Compound	Space group	System	Method	Remark	Result
Au2Cu3	#83	Pt_{Au} defect, 1 in 12	MACE-MPA-0 (machine-learned potential)	-	substitution energy -0.3 eV
PdTeI	#131	-	HISS	-	density of states within about 0.4 eV of the Fermi level 0.222 states/eV per atom
Mg8Au3Bi2	#65	(010) surface, 14.6 Å film	r²SCAN	-	density of states within about 0.2 eV of the Fermi level 0.339 states/eV per atom
AuSnSb	#216	Ge_{Sb} defect, 1 in 8	HSE	doubtful: it includes the strain energy of another functional's geometry	substitution energy 0.4 eV
SrPd4Si2	#136	(001) surface, 9.4 Å film	LDA	doubtful	density of states within about 0.2 eV of the Fermi level 0.628 states/eV per atom
YZrZn2	-	film, in (110) orientation,, about 7 Å thick (on the ordered crystal's own axes), with La for the outermost Y	GGA-PBEsol	-	density of states within about 0.2 eV of the Fermi level 1.107 states/eV per atom
Ba3Cu2Si4	#12	(001) surface, 8.7 Å film	GGA-PBEsol	-	density of states within about 0.2 eV of the Fermi level 0.738 states/eV per atom
Hf6N5	C2/m	-	GGA-PBEsol	-	formation energy -1.7 eV/atom